Computed values

Q: What does r²SCAN give for an O atom (bonded to 2 Ga and 1 Zn; 3.77 Å from the defect) at interstitial H (charge -1; as a hydroxyl; nearest metals Zn at 2.5 Å, In at 2.6 Å, In at 2.7 Å, In at 2.7 Å and In at 2.7 Å) in amorphous InGaZnO4 (cooled at 3 K/ps) (remark: such values missed their lab check; a learned potential made the glass; metals trap two of the electrons, and in HSE06 such forms are almost never as stable as charge +1; includes a lasting rearrangement of the glass)?
A: The ¹⁷O quadrupole coupling constant (C_Q) is 3.97 MHz and the EFG asymmetry parameter η is 0.67.